First-principles data

DD-RSH-CAM predicts that F vacancy in CaSnF6 (space group Fm-3m) has a (0/+1) defect level above the top of the valence band of 9.13 eV, a donor ionization energy (0/+1) of 4.36 eV, an acceptor ionization energy (-1/0) of 10.37 eV and a (-1/0) defect level below the bottom of the conduction band of 3.12 eV.
r2SCAN with HSE06 band edges gives a Mg atom occupying a Cu lattice site (Mg(Cu)) in delafossite ScCuO2 (space group R-3m) a (0/+1) defect level above the top of the valence band of 2.58 eV, a donor ionization energy (0/+1) of 1.02 eV, an acceptor ionization energy (-1/0) of 2.82 eV and a (-1/0) defect level below the bottom of the conduction band of 0.78 eV.
DD-RSH-CAM gives interstitial Ru (Ru(i)) in m-ZrO2 (remark: further charges may be stable) a (+3/+4) defect level above the top of the valence band of 1.65 eV, a (+3/+4) defect level below the bottom of the conduction band of 4.63 eV, a (+2/+3) defect level above the top of the valence band of 2.29 eV, a (+2/+3) defect level below the bottom of the conduction band of 3.98 eV, a (+1/+2) defect level above the top of the valence band of 3.49 eV and a (+1/+2) defect level below the bottom of the conduction band of 2.78 eV.
hybrid DFT (HSE06) predicts that the O–Si complex (O(N)–Si(N)) in β-Si3N4 (space group P63/m) (remark: some electrons of O_N–Si_N(-4) may be the host's own; O_N–Si_N(-4) may not be converged) has a (-4/-2) defect level above the top of the valence band of 5.31 eV and a (-4/-2) defect level below the bottom of the conduction band of 0.47 eV.
hybrid DFT (HSE06) predicts that a N atom occupying an O lattice site (N(O)) in β-Mg2SiO4 (Wyck. 8h, x/a = 0, y/b = 0.01, z/c = 0.26) has a (0/+1) defect level above the top of the valence band of 1.25 eV, a donor ionization energy (0/+1) of 5.38 eV, an acceptor ionization energy (-1/0) of 2.88 eV and a (-1/0) defect level below the bottom of the conduction band of 3.75 eV.
PBE0 gives a Hf vacancy defect (Vac(Hf)) in ordered Hf0.5Zr0.5O2 (space group Pc) (ordered alloy structure) (remark: v_Hf can rearrange into a lower defect) a (-4/-2) defect level above the top of the valence band of 2.30 eV.
r2SCAN with HSE06 band edges gives an O vacancy defect (Vac(O)) in Co3YO6 (space group C2/m) (crystallographic position 8j, x/a = 0.23, y/b = 0.33, z/c = 0.69) a (0/+1) defect level above the top of the valence band of 1.63 eV, a donor ionization energy (0/+1) of 2.54 eV, an acceptor ionization energy (-1/0) of 3.02 eV, a (-1/0) defect level below the bottom of the conduction band of 1.15 eV, a (-2/-1) defect level above the top of the valence band of 3.59 eV and a (-2/-1) defect level below the bottom of the conduction band of 0.58 eV.
r2SCAN+rVV10 with HSE06 band edges gives interstitial H (H(i)) in ordered Mg0.25Cd0.5Zn0.25Se (space group I-4) a (-1/+1) defect level above the top of the valence band of 1.65 eV and a (-1/+1) defect level below the bottom of the conduction band of 0.58 eV.
DD-RSH-CAM predicts that an Al atom occupying a Zn lattice site (Al(Zn)) in wurtzite-stannite ZnCu2GeS4 (space group Pmn21) (remark: further charges may be stable) has a (-1/+1) defect level above the top of the valence band of 2.12 eV and a (-1/+1) defect level below the bottom of the conduction band of 0.20 eV.
r2SCAN with HSE06 band edges predicts that a P-on-Ga antisite defect (P(Ga)) in Ga2Sr3P4 (space group C2/c) (remark: further charges may be stable) has a (0/+2) defect level above the top of the valence band of 0.56 eV, a (0/+2) defect level below the bottom of the conduction band of 1.22 eV, a (-2/0) defect level above the top of the valence band of 1.39 eV and a (-2/0) defect level below the bottom of the conduction band of 0.38 eV.
DD-RSH-CAM gives a Te vacancy defect (Vac(Te)) in Bi3AgTe5 (space group C2/m) (crystallographic site 4i, (x, y, z) = (0.34, 0, 0.76)) (remark: further charges may be stable) a (0/+2) defect level above the top of the valence band of 0.16 eV and a (0/+2) defect level below the bottom of the conduction band of 0.38 eV.
DFT (r2SCAN) gives the Si–Si complex (Si(Hf)–Si(Hf)) in monoclinic HfO2 (space group P21/c) (remark: some electrons of Si_Hf–Si_Hf(-4) may be the host's own; Si_Hf–Si_Hf(-4) may not be converged) a (-4/-2) defect level above the top of the valence band of 4.68 eV.
r2SCAN with HSE06 band edges predicts that an O atom occupying a P lattice site (O(P)) in Fe2MoP12 (space group Pbcn) (Wyckoff 8d, x = 0.09, y = 0.44, z = 0.36) has a (0/+1) defect level above the top of the valence band of 0.56 eV and a donor ionization energy (0/+1) of 0.08 eV.
r2SCAN with HSE06 band edges gives a F atom occupying an O lattice site (F(O)) in LaBa2SbO6 (space group R-3) a (-1/+1) defect level above the top of the valence band of 4.10 eV and a (-1/+1) defect level below the bottom of the conduction band of 1.75 eV.
DD-RSH-CAM gives Sn on Sb's site in Sb8Se3S9 (space group P-1) (site 2i at 0.14 0.82 0.53) a (-1/+1) defect level above the top of the valence band of 0.58 eV and a (-1/+1) defect level below the bottom of the conduction band of 1.08 eV.
r2SCAN+rVV10 with HSE06 band edges gives an As atom occupying a Se lattice site (As(Se)) in InAgP2Se6 (space group P-31c) an acceptor ionization energy (-1/0) of 0.87 eV and a (-1/0) defect level below the bottom of the conduction band of 0.57 eV.